amorphous Si42C10O64 cell representing H-free SiOC with 9 at.% C, reaction Si-O + NH3 → Si-NH2 + H-O of one molecule with one Si-O bond, at the top of the reaction barrier for one typical 1.61 Å bond, first shell of attacked Si: 4 O, of departing O: 2 Si, starting angle at O 122° by r2SCAN+rVV10 (remark: the glass is a bond-switching model) → partial-Hessian imaginary frequency (remaining host atoms fixed) 314 cm⁻¹, distance of the departing oxygen atom from the attacked silicon atom 1.84 angstrom, separation between the Si under attack and the incoming molecule's N 1.76 angstrom, N(molecule)–H(transferred) distance 1.62 angstrom, interatomic distance between the departing O and the migrating H 1.04 angstrom